Calculated properties

crystal & symmetry & system & theory & result & observed \\
\hline
GdNSn & P4/nmm, tetragonal & - & DFT (r2SCAN) & V/N 22.5 A^3/atom & - \\
Nb2AuC & R-3m & - & optB88-vdW & formation enthalpy -0.49 eV atom⁻¹ & - \\
FeLa₂O₆Zn & R3̄, rhombohedral & - & hybrid DFT (HSE06) & lowest optical phonon frequency at Γ (imaginary shown as negative) -741.1 cm-1 & - \\
CTe2 & R-3c & - & PET-OMAD-S+D3(BJ) (machine-learned potential) & V/N 22.5 A^3/atom & - \\
RuCoNiAl3 & P4mm & +1% biaxial strain in the (110) plane & MACE-MPA-0 (machine-learned potential) & V/N 12.6 A^3/atom & - \\
Sn2Si2CGe3 & Amm2 & at 8 GPa & HSE12 & calculated bandgap 0.00 eV & - \\
CIn₂Ni₆ & Fm3̄m, cubic & - & DFT (r2SCAN) & V/N 11.8 A^3/atom & - \\
InSbSn & P6₃mc, hexagonal & +1.2% uniaxial strain along [0001] & HSEsol+SOC & calculated bandgap 0.00 eV & - \\
F₆GaIn₂Na & Fm3̄m, cubic & - & DFT-PBEsol & ν_H 0.394; longitudinal sound speed in the polycrystalline material 3.642 km/s; transverse elastic wave velocity in the polycrystal 1.522 km/s; elastic Debye temperature θ_D 208.9 K & - \\
Ge2BO3Br & P321 & - & DSH & calculated minimum direct energy gap 4.836 eV & - \\
Ag5Al & P4/mmm & -0.75% uniaxial strain along [100] & hybrid DFT (HSE06) & V/N 17.2 A^3/atom & - \\
2H-SiC & P63mc & - & DD-r2SCANH & calculated minimum direct energy gap 5.406 eV & SiC (cubic, F-43m): smallest direct gap 6.0 eV (300 K) \\